When the ligand transfer F* + Ga(CH3)3 → CH3* + GaF(CH3)2, which hands CH3 to a top Hf atom (originally bonded to 5 F and 1 O) on amorphous HfO2 with 6.7 F per nm² (1.19 nm² cell) is calculated with r2SCAN+rVV10 (remark: one patch of a glass that a learned potential made; the surface is metastable, as it has a lower form), the d_C-Hf (new bond, product) is 2.19 Å.